DFT results

Ir₂₇Pt₂₁W₅₂ glass was studied in r²SCAN (remark: a learned potential made the glass), where its dens. equals 19.80 g/cm^3, its mean coordination equals 12.0, its average bond length d_avg equals 2.800 angstrom and its energy of formation equals 0.0503 eV/atom.
amorphous Si₀.₆₉Zr₀.₂₄B₀.₀₇O₁.₉₆₅ was studied in r²SCAN+rVV10 (remark: a learned potential made the glass), where its dens. equals 2.796 g/cm^3, its Young modulus equals 61.7 GPa, its mean coordination of the cations equals 4.29, its average bond length d_avg equals 1.738 angstrom and its energy of formation equals -3.07 eV/atom.
Within r²SCAN+rVV10, amorphous Ga₀.₇₂Si₀.₂₈O₁.₆₄ (remark: a learned potential made the glass) is found to have a dens. of 4.228 g/cm^3, a Young modulus of 90.1 GPa, a mean coordination of the cations of 4.35, an average bond length d_avg of 1.822 angstrom and an energy of formation of -2.26 eV/atom.
Within a learned potential, amorphous Se₀.₆As₀.₄ is found to have a dens. of 4.254 g/cm^3, a number density of atoms of 33.12 atoms/nm³ and a mean coordination number ⟨r⟩ of 2.407.
amorphous SiOxNy (O:N = 74:26) was studied in r²SCAN+rVV10 (remark: a learned potential made the glass), where its dens. equals 2.437 g/cm^3, its Young modulus equals 108 GPa, its mean coordination of the cations equals 3.97, its average bond length d_avg equals 1.662 angstrom and its energy of formation equals -2.38 eV/atom.
amorphous As₂₇Ge₁₈Se₇.₂Si₁₅Te₃₂.₈ was studied in a learned potential, where its dens. equals 4.654 g/cm^3, its number density of atoms equals 32.95 atoms/nm³ and its mean coordination number ⟨r⟩ equals 2.962.
Within r²SCAN+rVV10, amorphous Ta₀.₅₂Bi₀.₃Ti₀.₁₈O₂.₁₁ (remark: a learned potential made the glass) is found to have a dens. of 7.518 g/cm^3, a Young modulus of 66.7 GPa, a mean coordination of the cations of 5.66, an average bond length d_avg of 2.075 angstrom and an energy of formation of -2.69 eV/atom.
Within r²SCAN+rVV10, amorphous Ge₁₆S₅₀Sb₉Te₂₅ (remark: a learned potential made the glass) is found to have a dens. of 3.867 g/cm^3, a Young modulus of 16.5 GPa, a mean coordination of 2.47, an average bond length d_avg of 2.411 angstrom and an energy of formation of -0.148 eV/atom.
amorphous Ta54La30Nb16 oxide was studied in r²SCAN+rVV10 (remark: a learned potential made the glass), where its dens. equals 6.821 g/cm^3, its Young modulus equals 81.4 GPa, its mean coordination of the cations equals 6.27, its average bond length d_avg equals 2.169 angstrom and its energy of formation equals -3.25 eV/atom.
amorphous SiYAlOxNy (Si:Y:Al = 57:30:13, O:N = 80:20) was studied in r²SCAN+rVV10 (remark: a learned potential made the glass), where its dens. equals 3.460 g/cm^3, its Young modulus equals 108 GPa, its mean coordination of the cations equals 4.73, its average bond length d_avg equals 1.942 angstrom and its energy of formation equals -2.86 eV/atom.
Within r²SCAN+rVV10, amorphous ZrHfLaOxNy (Zr:Hf:La = 50:30:20, O:N = 85:15) (remark: a learned potential made the glass) is found to have a dens. of 6.874 g/cm^3, a Young modulus of 131 GPa, a mean coordination of the cations of 6.35, an average bond length d_avg of 2.214 angstrom and an energy of formation of -3.40 eV/atom.
C₅Co₈₅P₁₀ glass was studied in r²SCAN (remark: a learned potential made the glass), where its dens. equals 8.363 g/cm^3, its mean coordination equals 12.0, its average bond length d_avg equals 2.469 angstrom and its energy of formation equals 0.0645 eV/atom.
amorphous Zn₀.₇₁W₀.₂Si₀.₀₉O₁.₄₉ was studied in r²SCAN+rVV10 (remark: a learned potential made the glass), where its dens. equals 5.784 g/cm^3, its Young modulus equals 77.2 GPa, its mean coordination of the cations equals 4.49, its average bond length d_avg equals 1.926 angstrom and its energy of formation equals -1.95 eV/atom.
amorphous Ge₄₂Sb₂₆Se₃₂ was studied in r²SCAN+rVV10 (remark: a learned potential made the glass), where its dens. equals 5.244 g/cm^3, its Young modulus equals 37.9 GPa, its mean coordination equals 3.18, its average bond length d_avg equals 2.584 angstrom and its energy of formation equals -0.0119 eV/atom.
Within r²SCAN+rVV10, amorphous Bi₀.₆₄Ga₀.₃₆O₁.₅ (remark: a learned potential made the glass) is found to have a dens. of 7.425 g/cm^3, a Young modulus of 52.1 GPa, a mean coordination of the cations of 4.74, an average bond length d_avg of 2.144 angstrom and an energy of formation of -1.54 eV/atom.
Within a learned potential, amorphous Ga₇Ge₃₄S₄₀Si₁₉ is found to have a dens. of 3.132 g/cm^3, a number density of atoms of 39.51 atoms/nm³ and a mean coordination number ⟨r⟩ of 3.214.